First-principles data

At the r²SCAN+rVV10 level, the 180° domain wall on (21-30) in wurtzite ZnO (an IDB* with a kink every 2½ cells, whose step moves those kinks, at +1% biaxial strain across the polar axis) shows a mean Zn bond length inside a domain of 1.974 Å, a ⟨d(Zn)⟩ at the DW of 1.973 Å and an average Zn bond length in the activated state for wall propagation of 1.981 Å.